DFT results

## CsAu4Sb2 (Pbam)
r²SCAN+rVV10 results
magnetic moment: 0.00 μB per atom

## tetragonal Cr2 K1 Te2 (No. 139)
PBE results
magnetic moment: 0.00 μB per atom

## Cs2TlSrBr5 (Ima2)
r2SCAN results
magnetic moment: 0.00 μB per atom

## cubic Cl6 Ir1 Tl1 (No. 216)
r2SCAN results
magnetic moment: 0.25 μB per atom

## La2NiVO6 (P21/c)
r²SCAN+U results
magnetic moment: 0.30 μB per atom

## triclinic Cs1 S3 (No. 2)
r²SCAN+rVV10 results
magnetic moment: 0.00 μB per atom

## trigonal Al2 O11 Ta6 (No. 164)
r2SCAN results
magnetic moment: 0.00 μB per atom

## rhombohedral Ca1 O6 Pb2 Te1 (No. 148)
r2SCAN results
magnetic moment: 0.00 μB per atom

## rhombohedral Li1 O6 Sr1 (No. 148)
PBE results
magnetic moment: 0.38 μB per atom

## rhombohedral barium hexafluorostannate (BaSnF6) (No. 148)
PBE results
magnetic moment: 0.00 μB per atom

## tetragonal Ge1 Ir1 Yb1 (No. 129)
r2SCAN results
magnetic moment: 0.00 μB per atom

## tetragonal Ac1 Ba2 Bi1 O6 (No. 87)
r2SCAN results
magnetic moment: 0.00 μB per atom

## Sr2GeAs2 (P21/c)
r²SCAN+rVV10 results
magnetic moment: 0.00 μB per atom

## monoclinic Br1 Cl1 Hf1 (No. 12)
r²SCAN+rVV10 results
magnetic moment: 0.00 μB per atom

## LiFeScS3 (C2/m)
r²SCAN+rVV10 results
magnetic moment: 0.00 μB per atom

## tetragonal Cd1 Cu2 I4 (No. 121)
PBE results
magnetic moment: 0.00 μB per atom